Formula	Case	Method	Remark	Result
interfacial Si dangling bond with two Si and one O neighbours at SiO2 on Si0.75Ge0.25(001) coherently strained to Si	0.7 Å into the Si0.75Ge0.25 from interface 2, total charge 0, reaction: Si-H + HF → Si-F + H2	RPBE	one path at one site in one model; an end point may not be fully relaxed; the products have a lower arrangement; not checked against measurements	product-state energy referenced to the isolated neutral passivated defect and gaseous HF 0.48 eV
otherwise H-terminated Si0.25Ge0.75(001)-(2×1), coherently strained to Si (−3.0% strain)	reaction Cl* + H* → HCl(g) (recombinative desorption) at the two atoms of one dimer (Si-Cl and Si-H), 2.36 nm² simulation cell	RPBE//r2SCAN+rVV10	not checked against measurements; one random arrangement of the alloy	reaction energy with products at infinite separation 2.38 eV
gas-phase ion-pair formation e⁻ + MoOCl(OMe) → MoO(OMe)⁺ + Cl⁻ + e⁻	-	B2GP-PLYP-D3(BJ)//ωB97X-D3(BJ)	not checked against measurements	thermodynamic threshold energy at 0 K 8.41 eV
Si0.5Ge0.5(100)-(2×1), with one Cl on each dimer atom	etch step (*Si)SiCl3 + *Ge-Cl → *Si-*Ge + SiCl4(g), where the two that stay were already bonded before the step (SiCl4 leaving, with a neighbour's Cl; once the site has reacted with 2 HCl), in-plane supercell area: 1.22 nm2	transition-state theory on rev-vdW-DF2//r2SCAN+rVV10	r2SCAN+rVV10 missed its lab check on barriers; includes the strain of a crowded layer; one random arrangement of the alloy	log10[k(25 °C)/s⁻¹] for crossing the barrier -4.6; log10[k(250 °C)/s⁻¹] for crossing the barrier 3.1; log10[k(600 °C)/s⁻¹] for crossing the barrier 7.2